Within r2SCAN, S solute in Al at 650 K is found to have a grain boundary segregation free energy of -1.06 eV, a lowest site segregation energy ΔE_seg of -1.35 eV and a volume misfit of the solute atom of 6.94 Å^3.
Within r2SCAN, Ta solute in Ag at 850 K is found to have a grain boundary segregation free energy of -0.122 eV, a lowest site segregation energy ΔE_seg of -0.176 eV and a volume misfit of the solute atom of 0.152 Å^3.
Ca solute in Ag at 550 K was studied in r2SCAN, where its grain boundary segregation free energy equals -0.487 eV, its lowest site segregation energy ΔE_seg equals -0.700 eV and its volume misfit of the solute atom equals 10.4 Å^3.
Au solute in Ag at 650 K was studied in r2SCAN, where its grain boundary segregation free energy equals -0.075 eV, its lowest site segregation energy ΔE_seg equals -0.073 eV and its volume misfit of the solute atom equals 0.170 Å^3.